Simulation summary

We ran DD-PBE0 on HSE06 geometries on Si incorporated on the Hf sublattice next to interstitial Cu in monoclinic hafnia (P2_1/c, No. 14) (charge 0, spin 1/2, about C1 symmetry, nucleus: O with 1 Cu at 2.08 Å and 3 Hf at 2.11 to 2.17 Å, 2.08 Å from the atom with the most spin) (remark: the sign means little, as η is near 1) and found that its e²qQ/h for ¹⁷O is -2.09 MHz.